Calculated properties

Within Stillinger-Weber (force field), Cd5ZnS3Se3 (P3m1) is found to have a Voigt–Reuss–Hill shear modulus of 36.64 GPa, a VRH-averaged elastic modulus E of 91.57 GPa, a single-crystal elastic constant C11 of 113.3 GPa, a single-crystal elastic constant C12 of 36.56 GPa, a single-crystal elastic constant C13 of 32.99 GPa and a single-crystal elastic constant C33 of 116.5 GPa.
defect chalcopyrite Al$_2$CdTe$_4$ (I-4) (-1.5% biaxial strain in the (001) plane) was studied in DFT-HSE06, where its computed energy gap equals 2.28 eV.